Simulation summary

Within HSE06-D3//r²SCAN+rVV10, WCl5 adsorbed on α-quartz SiO2(0001) with 9.7 geminal silanols per nm² (coverage 0.70 per nm², intact) (remark: the same calculation in r2SCAN+rVV10 missed its lab check) is found to have an adsorption energy (negative if bound) of -1.01 eV. Within harmonic transition-state theory on r²SCAN+rVV10//rev-vdW-DF2, the splitting of an adsorbed H2 molecule into 2 H adatoms on Cl-precovered Mo(110), Cl coverage 8.9 nm⁻² (1.12 nm² cell) (remark: the same calculation in rev-vdW-DF2 missed its lab check on clean surfaces' barriers) is found to have a log10(kf/s⁻¹) at 200 °C of 4.7, a log10(kf/s⁻¹) at 300 °C of 5.4, a log10(kf/s⁻¹) at 400 °C of 5.9 and a log10 of the reactive sticking probability at 300 °C, assuming no blocking by the layer of -5.7. An ordered monolayer of the carboxylic acid C3H6O2 (R-COOH → RCOO* + ½ H2, R = ethyl) on bare Cu(100) was studied in BEEF-vdW on rev-vdW-DF2 geometries (remark: not checked against measurements; a small difference, which magnifies errors), where its energy change per molecule added on taking the packing density from 3.94 to 4.51 per nm² (negative if energy is released) equals -1.1 eV and its energy change per molecule added on taking the packing density from 4.51 to 5.26 per nm² (negative if energy is released) equals -0.6 eV. Within LAK with a full core hole on r²SCAN geometries, an O atom (neighbours Ga at 1.87 Å (which has 3 O), Zn at 2.04 Å (4 O), In at 2.18 Å (5 O), In at 2.29 Å (6 O); 3.25 Å from the defect) at an O vacancy (charge 0; the missing O was bonded to 1 In and 2 Ga; nearest metals Ga at 1.7 Å, In at 2.0 Å, Ga at 2.1 Å, Ga at 3.0 Å and Zn at 3.3 Å) in a-InGaZnO4 (cooling rate 270 K/ps) (remark: such values missed their lab check; a learned potential made the glass) is found to have a shift in the O K-edge absorption threshold with respect to the same atom without the defect of -0.57 eV and a shift in the center of gravity of the O K-edge absorption relative to the same atom without the defect of 0.27 eV. Within HSE06+rVV10 on r²SCAN+rVV10 geometries, one gold atom on an unsupported, defect-free monolayer of 1T-HfS2 (remark: not checked against measurements) is found to have a through-sheet diffusion barrier from where the atom lands of 2.53 eV. one tin atom on an unsupported 1T-phase ZrS2 monolayer with one sulfur vacancy on the upper side was studied in r²SCAN+rVV10 (remark: not checked against measurements; assumes that the spin changes freely), where its Ea for penetration of the sheet from above, from the landing site equals 3.48 eV and its activation energy for passing through the sheet from below, starting from the landing site equals 2.56 eV. Within PBEsol on HSE06 geometries, a H interstitial (H_i) in zinc-blende Si0.5Ge0.5 in F-43m, no. 216 (an ordered alloy, charge 0, spin 1/2, about C3v symmetry) (remark: this charge is never the stable one; probably depends on the cell's size; sensitive to the k-mesh) is found to have a total spin population on the Ge atoms of 0.52 electrons, a total spin population on the H atoms of 0.01 electrons and a total spin population on the Si atoms of 0.47 electrons. Within RPBE on r²SCAN geometries, amorphous Ru50Ta50 with one added Cu atom (relaxed from the largest voids, mean over sites) (remark: the same calculation in r2SCAN missed its lab check; a learned potential made the glass; single hops understate the barrier to diffusion) is found to have a migration barrier of the lowest-energy single hop, relative to its starting site of 1.03 eV. Within r²SCAN with spin–orbit coupling, ZrRhSn in P-62c (r2SCAN structure) is found to have a (ρ₀λ)_a, constant mean free path of 99.6 ×10⁻¹⁶ Ω m², a ρ₀λ product along c (constant mean free path approximation) of 15.5 ×10⁻¹⁶ Ω m² and a resistivity-mean free path product ρλ in the constant-λ approximation (from the orientationally averaged conductivity) of 35.4 ×10⁻¹⁶ Ω m². aqueous [Co(C3H4N2)(H2O)5]²⁺ (octahedral, quartet, ligand bound by 1 ring N, protonated at ring N; ligand, in any protonation state: imidazole) was studied in B3LYP-D4/C-PCM with no outer waters, where its d(O–H) of the most positively charged hydrogen equals 0.971 Å, its zero-point energy equals 514.0 kJ/mol and its number of atoms coordinated to Co equals 6. nitrogen vacancy near the SiO2/GaN(1-100) interface (0.5 Å into the GaN from interface 1, total charge +1, reaction: the N vacancy + H2 → 2 H on its cations) was studied in HSE06 (remark: one path at one site in one model; may include a change elsewhere in the stack; the reactants have a lower arrangement; the start differs between HSE06 and r2SCAN; not checked against measurements), where its forward energy barrier equals 0.33 eV and its ΔE_rxn equals -1.23 eV. A vacancy of As in zinc-blende GaAs in F-43m (net spin 0 μB at charge +3 and 1 μB at charge +2) was studied in HISS (remark: one charge is never the lowest (negative U); other motions may carry the capture; such barriers missed their lab check, and real ones can be far lower), where its nonradiative electron capture barrier in the Marcus approximation, charge state +3 before capture equals 0.57 eV. Within r²SCAN+rVV10//rev-vdW-DF2, cyclo[CCCHCHCH] adsorbed on Al-terminated γ-TiAl(110) (remark: the same calculation in rev-vdW-DF2 missed its lab check; the slab's lower magnetic state isn't used) is found to have a ΔE_form (ref. CH4(g) and H2(g)) of 6.14 eV. A (20-21) slab of ruthenium in P6_3/mmc, no. 194 (unreconstructed, terrace ending in a close pair of planes, vicinal to (10-11), second lowest-energy edge termination in PBEsol, whose least coordinated atom is Ru with 6 neighbours) was studied in PBEsol (remark: not checked against measurements), where its vacuum work function equals 4.60 eV. In experiments on Ru (hcp, P63/mmc), the work function is 4.68 eV (polycrystal). Within scalar-relativistic PBE0, an isolated pair of neutral P and Ti atoms (lowest electronic state found, relative to the separate atoms) (remark: not checked against measurements) is found to have a two-body interaction energy at 1 Å separation of 69.47 eV, a two-body interaction energy at 1.1 Å separation of 43.20 eV, a two-body interaction energy at 1.2 Å separation of 27.36 eV, a two-body interaction energy at 1.3 Å separation of 16.99 eV, a two-body interaction energy at 1.4 Å separation of 10.23 eV and a two-body interaction energy at 1.5 Å separation of 5.469 eV. Within r²SCAN+rVV10, atomic O adsorbed on hydroxylated MgO(111), with 13.1 bridging OH per nm² (coverage 1.09 per nm²) (remark: not checked against measurements; at best metastable, as a reacted form is lower in r2SCAN+rVV10) is found to have an adsorption energy (negative if bound) of -0.90 eV and a binding energy relative to ½ O2 (negative = more stable than ½ O2) of 1.93 eV.